Simulation summary

amorphous InGaZnO4 of low density (5.24 g/cm³), Ga atom (bonded to 4 O; 3.65 Å from the defect) at interstitial H (charge -1; as H on metal; nearest metals Zn at 1.7 Å, Zn at 1.8 Å, Zn at 3.5 Å, Ga at 3.6 Å and In at 3.7 Å); HSE06 on r²SCAN geometries (remark: such values missed their lab check; a learned potential made the glass; usually not the lowest form at this charge; includes a lasting rearrangement of the glass); ⁷¹Ga NMR quadrupolar coupling parameter C_Q 10.3 MHz